Calculated properties

At the DD-r2SCAN level, C on Al's site next to Ca on Al's site in α-Al2O3 (R-3c) (in its lowest form at each charge) (remark: the supercell may bias an open shell's anisotropy; not checked against measurements) shows a slope of the formation energy with tensile biaxial strain in the (001) plane (charge -1, Fermi level at the valence band top) of -588 meV/%, a slope of the formation energy with tensile strain under uniaxial stress along [100] (charge -1, Fermi level at the valence band top, minimum over orientations) of -295 meV/% and a slope of the formation energy with tensile strain under uniaxial stress along [100] (charge -1, Fermi level at the valence band top, maximum over orientations) of -164 meV/%.